## bismuth titanium oxide Bi2TiO5 (Cmc21, no. 36)
r²SCAN+rVV10 results
highest hole effective mass in any crystal direction: 6.00 m0
vertical energy spacing from the valence band edge to the next band below: 0.28 eV
minimum energy spacing between the highest and second-highest valence bands near the band edge: 0.16 eV
splitting between the spin-up and spin-down valence band maxima: 0.00 eV

## strontium bismuth oxide SrBi2O6 (P-31m, no. 162)
DFT-r2SCAN results
highest hole effective mass in any crystal direction: 9.53 m0
vertical energy spacing from the valence band edge to the next band below: 0.42 eV
minimum energy spacing between the highest and second-highest valence bands near the band edge: 0.08 eV
splitting between the spin-up and spin-down valence band maxima: 0.00 eV